Compound; Symmetry; System; Functional; Largest local spin magnetic moment μ_spin [Bohr magnetons]
monoclinic Li₂CrO₃; C2/c; -; PBE+U; 2.067
trigonal Al₃PAsSb; P3m1; neutral antimony vacancy defect (Vac_Sb), 24-atom host supercell; PBEsol+D3; 0.071